{"formula": "hydroxylated (101) face of α-cristobalite SiO2 with 4.9 OH nm⁻² present as single silanols", "case": "band of the Si-O stretch of OH bonded to Si (mixed with the bend of CH bonded to two C and Hf; the lower in wavenumber of 2 such; 2 modes per cell) at the reacting site after the step O-H* + HfCp(NMe2)3 → O-Hf(C5H5)(NMe2)2* + HNMe2, 1.6 nm² cell", "xc": "GGA-PBEsol", "remark": "not checked against measurements; the product may have lower forms", "IR band intensity per simulation cell (electric field along the surface normal) [km/mol]": 87}